Formula; Space group; Case; Method; Result
Co8 Fe4 Ge3 Zn1; #166; -; GGA-PBE; formation energy -0.16 eV per atom
InGa2Al3P6; Cm; +0.8% uniaxial strain along [001]; PBEsol+D3; computed smallest direct gap 1.620 eV